Compound; Space group; Case; Functional; d_min(H-Ir) [Å]; d_min(H-O) [Å]; H offset from the closest perfect-lattice O position (a vacancy) [Å]
IrO2; P42/mnm; H trapped at a vacancy of O, H next to 3 Ir and 1 O; r²SCAN; 1.91; 2.46; 0.00